Calculated properties

Within Stillinger-Weber (force field), Cd2ZnSe3 in P3m1 (on the lattice of Cd2ZnS3) is found to have an elastic constant C44 of 36.63 GPa, a Poisson's ratio νH in the Hill approximation of 0.316, a polycrystalline P-wave velocity of 4.528 km s⁻¹, a transverse elastic wave velocity in the polycrystal of 2.347 km s⁻¹ and a Debye temperature (elastic) of 275.1 K.

Within PET-MAD-S 1.6 (machine-learned potential), Pb2SnS2Te in P3m1, #156 is found to have an elastic constant C44 of 38.02 GPa, a Poisson's ratio νH in the Hill approximation of 0.291, a polycrystalline P-wave velocity of 3.401 km s⁻¹, a transverse elastic wave velocity in the polycrystal of 1.847 km s⁻¹ and a Debye temperature (elastic) of 200.4 K.

Within MACE-MPA-0+D3(BJ) (machine-learned potential), TeSbCl in P3m1, #156 is found to have an elastic constant C44 of 7.37 GPa and a Poisson's ratio νH in the Hill approximation of 0.307.

Within MACE-MPA-0 (machine-learned potential), ZrPtO4 in I4_1md, #109 is found to have an elastic constant C44 of 64.64 GPa, a Poisson's ratio νH in the Hill approximation of 0.361, a polycrystalline P-wave velocity of 5.849 km s⁻¹, a transverse elastic wave velocity in the polycrystal of 2.727 km s⁻¹ and a Debye temperature (elastic) of 395.7 K.

GaB4AsSb4 in R3m, #160 was studied in PET-OMAD-S (machine-learned potential), where its elastic constant C44 equals 53.85 GPa, its Poisson's ratio νH in the Hill approximation equals 0.234, its empirically estimated Vickers hardness equals 9.043 GPa, its polycrystalline P-wave velocity equals 5.369 km s⁻¹, its transverse elastic wave velocity in the polycrystal equals 3.164 km s⁻¹ and its Debye temperature (elastic) equals 393.0 K.

Within PET-MAD-S 1.6 (machine-learned potential), BaRh2Sb2 in I4/mmm, #139 is found to have an elastic constant C44 of 22.88 GPa, a Poisson's ratio νH in the Hill approximation of 0.329, a polycrystalline P-wave velocity of 3.250 km s⁻¹, a transverse elastic wave velocity in the polycrystal of 1.641 km s⁻¹ and a Debye temperature (elastic) of 186.7 K.

Within PET-MAD-S 1.6 (machine-learned potential), Pb5GeSn4 in R3m, #160 is found to have an elastic constant C44 of 13.40 GPa, a Poisson's ratio νH in the Hill approximation of 0.325, a polycrystalline P-wave velocity of 2.858 km s⁻¹, a transverse elastic wave velocity in the polycrystal of 1.457 km s⁻¹ and a Debye temperature (elastic) of 145.6 K.

Within SevenNet-l3i5 (machine-learned potential), Mg7MnO8 in P4/mmm is found to have an elastic constant C44 of 98.80 GPa, a Poisson's ratio νH in the Hill approximation of 0.210, a polycrystalline P-wave velocity of 7.830 km s⁻¹, a transverse elastic wave velocity in the polycrystal of 4.742 km s⁻¹ and a Debye temperature (elastic) of 726.6 K.

In6P3AsSb2 in P3m1, #156 was studied in PBEsol, where its elastic constant C44 equals 21.93 GPa, its Poisson's ratio νH in the Hill approximation equals 0.304, its empirically estimated Vickers hardness equals 3.678 GPa, its polycrystalline P-wave velocity equals 4.045 km s⁻¹, its transverse elastic wave velocity in the polycrystal equals 2.146 km s⁻¹ and its Debye temperature (elastic) equals 233.0 K.

Within GFN1-xTB (tight binding), GaAl4P4As in I-4, #82 is found to have an elastic constant C44 of 47.71 GPa, a Poisson's ratio νH in the Hill approximation of 0.276, an empirically estimated Vickers hardness of 5.502 GPa, a polycrystalline P-wave velocity of 6.380 km s⁻¹, a transverse elastic wave velocity in the polycrystal of 3.549 km s⁻¹ and a Debye temperature (elastic) of 422.4 K.

Within PBEsol, MnZrF6 in R-3, #148 is found to have an elastic constant C44 of 35.38 GPa, a maximum local spin moment of 4.470 Bohr magnetons, a polycrystalline P-wave velocity of 3.606 km s⁻¹, a transverse elastic wave velocity in the polycrystal of 2.572 km s⁻¹ and a Debye temperature (elastic) of 320.8 K.

Lu4Pd5In in P4/mmm, #123 (on the lattice of Sc4Pd5In) was studied in SevenNet-l3i5 (machine-learned potential), where its elastic constant C44 equals 31.51 GPa, its Poisson's ratio νH in the Hill approximation equals 0.423, its polycrystalline P-wave velocity equals 3.906 km s⁻¹, its transverse elastic wave velocity in the polycrystal equals 1.430 km s⁻¹ and its Debye temperature (elastic) equals 183.4 K.

Within MACE-MPA-0 (machine-learned potential), HgTa2O6 in P42/mnm is found to have an elastic constant C44 of 45.02 GPa, a Poisson's ratio νH in the Hill approximation of 0.336, a polycrystalline P-wave velocity of 5.368 km s⁻¹, a transverse elastic wave velocity in the polycrystal of 2.667 km s⁻¹ and a Debye temperature (elastic) of 377.2 K.

Sc3Au2In in P4/mmm, #123 was studied in PET-OMat-S (machine-learned potential), where its elastic constant C44 equals 48.24 GPa, its Poisson's ratio νH in the Hill approximation equals 0.326, its polycrystalline P-wave velocity equals 3.888 km s⁻¹, its transverse elastic wave velocity in the polycrystal equals 1.974 km s⁻¹ and its Debye temperature (elastic) equals 239.6 K.

Cd2SnSiP4 in I-4, #82 was studied in PET-OMAD-S (machine-learned potential), where its elastic constant C44 equals 42.62 GPa, its Poisson's ratio νH in the Hill approximation equals 0.304, its polycrystalline P-wave velocity equals 5.067 km s⁻¹, its transverse elastic wave velocity in the polycrystal equals 2.691 km s⁻¹ and its Debye temperature (elastic) equals 315.1 K.

ZrNi7 in P-6m2, #187 was studied in PET-OMat-S (machine-learned potential), where its elastic constant C44 equals 54.92 GPa, its Poisson's ratio νH in the Hill approximation equals 0.347, its polycrystalline P-wave velocity equals 5.504 km s⁻¹, its transverse elastic wave velocity in the polycrystal equals 2.666 km s⁻¹ and its Debye temperature (elastic) equals 390.4 K.

Within MACE-MPA-0 (machine-learned potential), LaZrPt2Ge2 in P-3m1, #164 is found to have an elastic constant C44 of 37.76 GPa, a Poisson's ratio νH in the Hill approximation of 0.323, a polycrystalline P-wave velocity of 3.957 km s⁻¹, a transverse elastic wave velocity in the polycrystal of 2.024 km s⁻¹ and a Debye temperature (elastic) of 246.3 K.

Cs2WBr4I2 in I4/mmm was studied in SevenNet-l3i5 (machine-learned potential), where its elastic constant C44 equals 4.31 GPa, its Poisson's ratio νH in the Hill approximation equals 0.323, its polycrystalline P-wave velocity equals 1.637 km s⁻¹, its transverse elastic wave velocity in the polycrystal equals 0.838 km s⁻¹ and its Debye temperature (elastic) equals 81.53 K.